Calculated properties

Ga on Hf's site near the interface of amorphous HfO2 on amorphous InGa3Zn2O8, 0.5 Å into the amorphous HfO2 from interface 1, at a site bonded to 6 O by TASK (remark: one site in one model; one charge is only metastable; the glass itself may hold the carrier; not converged with the cell's size; the same calculation in HSE06 missed its lab check) => (0/-1) charge transition level above the a-InGa3Zn2O8 VBM 0.28 eV